DFT results

compound	space group	system	functional	net spin moment [μ_B/atom]
CsVS₂	C2/c, #15	(001) facet, 10.3 Å slab	hybrid DFT (HSE06)	0.4